DFT results

[r²SCAN+rVV10] KrCl2 in P42/mnm (remark: doubtful): average distance from the Cl site to its first coordination shell = 1.999 Å
[LDA] Ag2PdY3 in P-3m1: N(E) within ~0.2 eV of E_F = 0.671 states/eV per atom
[HSE06] Cu2MgAu in P4/mmm: volume per atom = 14.8 Å3/atom
[r2SCAN] MgSO4 in Pmn21: calculated E_g^dir = 6.825 eV
[PBEsol] Sn2Ba in Pnma: unit cell dimension a = 9.464 Å, b lattice parameter = 7.231 Å, c = 11.98 Å, calculated density = 6.071 g/cm³, mean distance to the closest neighbouring atom = 3.142 Å, mean bond length at the Ba site for 9-fold coordination = 3.614 Å
[r²SCAN+D3(BJ)] RbHS in Cmcm, +2% biaxial strain in the (001) plane, other dimensions held: ε(0) = 5.8
[HISS] MoW2TaP4 in Pmm2: N(E) within ~0.2 eV of E_F = 0.360 states/eV per atom
[PBEsol] SrLi2S2 in P-3m1: conduction-band effective mass = 0.66 mₑ
[PBEsol] Al2PtBa in R-3m: θ_D^el = 260.4 K
[r²SCAN+D4] Ga2InN2As in Imm2, +1.5% biaxial strain in the (001) plane, other dimensions held: N(E) within ~0.2 eV of E_F = 0.105 states/eV per atom
[r2SCAN] Rh3Zn in P63/mmc, on the lattice of Cu3Zn: mean distance to the closest neighbouring atom = 2.544 Å, average Rh-site bond length (12 nearest neighbors) = 2.564 Å
[PET-OMat-S (machine-learned potential)] TiSi3C4 in P3m1, +2.4% uniaxial strain along [1-100]: E_strained − E_unstrained = 7.187 meV atom⁻¹, uniaxial stress (tension positive) = 8.493 GPa